Calculated properties

* monoclinic InTiTaO6 (space group P21/c, No. 14): phonons at Γ and the response to a field (r²SCAN) zero-frequency dielectric constant ε(0) given to AMSET 24.5, effective polar-mode energy E_po 71 meV
* orthorhombic CsNiTaSe3 (space group Cmcm, No. 63), spin-restricted: r²SCAN+rVV10 theoretical band gap 0.00 eV